Simulation summary

[r²SCAN+rVV10] TaB (010) [Cmcm]/CdSe (110) [F-43m] (remark: this method failed a lab check: work of separation): work of separation = 2.43 J m⁻²
[r²SCAN+rVV10] Sn (100) on a Nb₂O₅ (111) substrate (remark: this method failed a lab check: a work of adhesion's change between two substrates): work of separation = 0.51 J m⁻², interfacial work of adhesion (bounded above by 2γ of the metal) = 0.51 J m⁻², contact angle θ = 98 degrees
[r²SCAN+rVV10] I-42d AgAlSe2(110) on I-42d MgGeP2(110): work of separation = 1.45 J m⁻², shortest interatomic distance across the interface = 2.32 Å, interfacial dipole shift = 0.23 eV
[r²SCAN+rVV10] Tl₂PtCl₆ (110) [Fm-3m]/SrIn₂O₄ (001) [Pnma]: work of separation = 0.72 J m⁻², shortest interatomic distance across the interface = 2.67 Å, interface dipole potential step ΔV = 0.46 eV